DFT results

| Crystal | Case | Theory | Distance from the Ti atom to its nearest neighbour, F (charge +2) [Å] | Distance from the Ti atom to its nearest neighbour, F (charge +1) [Å] | Distance from the Ti atom to its nearest neighbour, F (charge 0) [Å] |
|---|---|---|---|---|---|
| fluorite CaF2 | Ti at an interstitial site | hybrid DFT (HSE06) | 2.19 | 2.27 | 2.32 |